{"compound": "one F atom replacing one O atom in a-InGaZnO₄ cooled at a rate of 3 K ps⁻¹", "system": "threefold O site in the pristine host, with Ga at 1.82 Å, Zn at 1.91 Å and In at 2.07 Å", "method": "HISS", "remark": "a learned potential made the glass; not checked against measurements; one site in one model; one of its charges may have a lower form; the ion has left its site, so it's more like an interstitial near a neutral vacancy; includes a lasting rearrangement of the glass", "transition level below conduction band (+1/-1) [eV]": -0.26}
{"compound": "O interstitial in an amorphous Ga-Zn mixed oxide (Ga:Zn = 1:2 by moles of metal)", "system": "at a site where it rests at charge 0 as a peroxide ion, with O bonded to Ga at 1.97 Å, Zn at 2.29 Å, and O bonded to Zn at 2.05 Å, Ga at 2.11 Å, Zn at 2.21 Å", "method": "HISS", "remark": "a learned potential made the glass; not checked against measurements, and a related check on crystals missed; one site in one model", "transition level below conduction band (0/-2) [eV]": 1.60, "transition level above valence band (0/-2) [eV]": 2.10}